{"formula": "rhombohedral Ba₃ZnPtO₆", "sg": "R3̄c", "case": "oxygen vacancy (V_{O}), in the growth that favours it most", "xc": "r²SCAN with HSE06 band edges", "remark": "further charges may be stable", "formation energy with Fermi level at valence band top (charge +2) [eV]": -0.38, "formation energy with Fermi level at valence band top (charge +1) [eV]": 0.15, "formation energy with Fermi level at valence band top (charge 0) [eV]": 1.51}
{"formula": "orthorhombic MgZn₃O₄", "sg": "Pmn2₁", "case": "aluminum-for-zinc substitution (Al_{Zn}), site 2a at 0 0.83 0.5", "xc": "DD-RSH-CAM", "transition level above valence band (+1/0) [eV]": 4.83, "transition level below conduction band (+1/0) [eV]": 0.06}
{"formula": "cadmium telluride", "case": "defect pair of a sodium-for-cadmium substitution and a phosphorus-for-tellurium substitution (Na_{Cd}–P_{Te})", "xc": "DFT-HSE06", "remark": "the host may rearrange around Na_Cd–P_Te(+2); shallow levels aren't counted", "highest stable charge [e]": 2}
{"formula": "Ca3Cu2Zn2As4", "sg": "P-3m1", "case": "V on Zn's site, in the growth that favours it most", "xc": "r²SCAN with HSE06 band edges", "formation energy with Fermi level in mid gap [eV]": 0.61}
{"formula": "Bi2InCrO6", "sg": "P21/c", "case": "(010) surface, ending in O over O and BiO", "xc": "r²SCAN+U", "outer atoms move out from slab middle (O) [Å]": -0.23}
{"formula": "monoclinic silicon diselenide", "sg": "P2₁/c", "case": "bromine-for-selenium substitution (Br_{Se}), site 4e at 0.49 0.19 0.73", "xc": "DD-RSH-CAM", "transition level above valence band (+1/0) [eV]": 2.41, "transition level below conduction band (+1/0) [eV]": 1.45, "transition level above valence band (0/-1) [eV]": 2.65, "transition level below conduction band (0/-1) [eV]": 1.22}
{"formula": "orthorhombic zirconium trisulfide", "sg": "Cmcm", "case": "neutral zirconium vacancy (V_{Zr}), Zr-rich", "xc": "r²SCAN+rVV10", "remark": "ends as S on Zr's site beside a vacancy of S", "formation energy [eV]": 7.99}
{"formula": "HfZrO4", "sg": "Pc", "case": "vacancy of Hf next to a vacancy of O, an ordered alloy", "xc": "DFT-r2SCAN", "remark": "v_Hf–v_O(-4) may not be converged; v_Hf can rearrange into a lower defect", "binding energy (positive if they attract) (v_Hf(-4) + v_O(0) → v_Hf–v_O(-4)) [eV]": 0.31}
{"formula": "SrGd₀.₂₅Y₁.₇₅O₄", "sg": "Pnma", "case": "statistically disordered mixed crystal", "xc": "DFT-r2SCAN", "formation energy [eV per atom]": -3.61}
{"formula": "orthorhombic Sc₃Fe₂Si₃(010)", "sg": "Cmcm", "case": "outermost layer 2 Sc, subsurface 2 Si", "xc": "DFT-r2SCAN", "tensile surface stress averaged over directions [N/m]": 0.6}
{"formula": "orthorhombic SrMg₄Ga(100)", "sg": "Cmcm", "case": "outermost layer SrMg₄Ga, subsurface SrMg₄Ga", "xc": "DFT-r2SCAN", "tensile surface stress averaged over directions [N/m]": 0.5}
{"formula": "monoclinic Y₃Pt₄Ge₆", "sg": "P2₁/m", "case": "neutral yttrium vacancy (V_{Y}), site 2e at 0.77 0.25 0.06, Y-rich", "xc": "DFT-r2SCAN", "formation energy [eV]": 3.52}
{"formula": "La₀.₉Y₀.₁NbO₄", "sg": "C2/c", "case": "statistically disordered mixed crystal", "xc": "DFT-r2SCAN", "mean nearest neighbour distances (La–O) [Å]": 2.50, "mean nearest neighbour distances (Y–O) [Å]": 2.40}
{"formula": "rhombohedral indium monosulfide", "sg": "R3m", "case": "oxygen-for-sulfur substitution (O_{S}), site 3a at 0 0 0.5, in the growth that favours it most", "xc": "r²SCAN+rVV10 with HSE06 band edges", "formation energy with Fermi level in mid gap [eV]": 0.75}
{"formula": "tetragonal Heusler Rh₂FeSn(001)", "case": "outermost layer a half layer of FeSn, subsurface 2 Rh", "xc": "DFT-r2SCAN", "moment within spheres of topmost atoms (Fe) [μB]": 3.38, "moment within spheres of topmost atoms (Rh) [μB]": 0.53}
{"formula": "orthorhombic BaP₁₀", "sg": "Cmc2₁", "case": "barium vacancy (V_{Ba}), in the growth that favours it most", "xc": "r²SCAN with HSE06 band edges", "remark": "further charges may be stable", "formation energy with Fermi level at valence band top (charge 0) [eV]": 3.13, "formation energy with Fermi level at valence band top (charge -1) [eV]": 3.30, "formation energy with Fermi level at valence band top (charge -2) [eV]": 3.67}
{"formula": "tetragonal CaRu₂Ge₂", "sg": "I4/mmm", "case": "dilute Nb impurity", "xc": "DFT-r2SCAN", "remark": "it replaces Ge", "heat of solution at saturation [eV]": 1.11, "change of volume [Å³ per solute atom]": 5.2}
{"formula": "Al₀.₅Tb₀.₅B₂", "sg": "P6/mmm", "case": "statistically disordered mixed crystal", "xc": "DFT-r2SCAN", "remark": "The cell didn't keep the structure that is given, since its atoms moved up to 1.0 Å from their sites, so its values are those of a distorted form", "mean lengths of the given structures bonds (Al–B) [Å]": 2.70, "mean lengths of the given structures bonds (Tb–B) [Å]": 2.67}
{"formula": "cubic In₈As₇P(100)", "sg": "F4̄3m", "case": "outermost layer a half layer of In, subsurface As₃P, from the bulk band edges", "xc": "r²SCAN+rVV10", "electron affinity [eV]": 4.55}
{"formula": "ZnInGeAs3", "sg": "Cm", "case": "Ce on In's site, in the growth that favours it most", "xc": "r²SCAN+rVV10 with HSE06 band edges", "formation energy with Fermi level at valence band top (charge +1) [eV]": 2.52, "formation energy with Fermi level at valence band top (charge 0) [eV]": 2.46, "formation energy with Fermi level at valence band top (charge -1) [eV]": 3.60}
{"formula": "gallium phosphide", "case": "diffusion of gallium-site tin via gallium vacancies, -2 charge state", "xc": "DFT-r2SCAN", "migration barrier (in all three dimensions) [eV]": 2.29, "top of the highest hop in which the guest moves [eV]": 1.80}
{"formula": "GeTe", "sg": "Cmcm", "xc": "DFT-HSE06", "computed layer band gap [eV]": 0.81}
{"formula": "M-YTaO4", "sg": "C2/c", "case": "(010) surface, ending in 2 O over Y", "xc": "DFT-r2SCAN", "surface energy [J/m²]": 0.81}
{"formula": "K2PdAs2", "sg": "Cmcm", "case": "(100) surface, ending in As over K2Pd", "xc": "r²SCAN+rVV10", "filled surface states above valence top [eV]": 0.44, "empty surface states below conduction bottom [eV]": 0.25, "tensile surface stress averaged over directions [N/m]": 0.2}
{"formula": "monoclinic Ag₂Zn₃F₈", "sg": "C2/m", "case": "zinc vacancy (V_{Zn}), site 2a at 0 0 0", "xc": "DFT-HSE06", "remark": "further charges may be stable", "transition level above valence band (-1/-2) [eV]": 1.62, "transition level below conduction band (-1/-2) [eV]": 1.98}
{"formula": "monoclinic BiTa₃O₉(102̄)", "sg": "P2₁/m", "case": "outermost layer 2 O, subsurface 2 O and O", "xc": "DFT-r2SCAN", "filled surface states above valence top [eV]": 0.65, "tensile surface stress averaged over directions [N/m]": 0.8}
{"formula": "monoclinic Sr₃Ta₂O₈(111̄)", "sg": "C2/c", "case": "outermost layer Sr (out of SrO), subsurface O (out of SrO) and O, from the bulk band edges", "xc": "DFT-HSE06", "electron affinity [eV]": 0.12}
{"formula": "orthorhombic Y₃GaS₆(110)", "sg": "Cmc2₁", "case": "outermost layer S, subsurface Y, S and S", "xc": "DFT-r2SCAN", "surface energy [J/m²]": 0.63}
{"formula": "NaCl-type erbium phosphide(110)", "case": "outermost layer a half layer of ErP, subsurface ErP", "xc": "DFT-r2SCAN", "work function [eV]": 4.14}
{"formula": "Ca₂Ni₀.₂₅Co₀.₇₅WO₆", "sg": "P2₁/c", "case": "statistically disordered mixed crystal", "xc": "DFT-HSE06", "computed band gap [eV]": 3.59}
{"formula": "orthorhombic Ta₂Pd₃Se₈", "sg": "Pbam", "case": "selenium vacancy (V_{Se}), site 4h at 0.07 0.38 0.5", "xc": "r²SCAN with HSE06 band edges", "remark": "further charges may be stable", "transition level above valence band (+1/0) [eV]": 0.33, "transition level below conduction band (+1/0) [eV]": 0.90}
{"formula": "tetragonal Sc₂RuAg₃(001)", "sg": "P4/mmm", "case": "outermost layer Ag, subsurface Ag and Sc and, on the other side, outermost layer Ag, subsurface Sc", "xc": "DFT-r2SCAN", "mean surface energy [J/m²]": 1.07, "mean tensile surface stress averaged over directions [N/m]": 1.5}